Calculated properties

- Si(nPr)(OMe)3 adsorbed on W(110), with half a layer of O in threefold hollows (2×1), molecular adsorption, coverage 0.59 nm⁻²: r²SCAN+rVV10 d_min(O_ads-W_surf) 2.39 Å, largest adsorption-induced change in Si-O bond length 0.046 Å, largest adsorption-induced change in C-O bond length 0.041 Å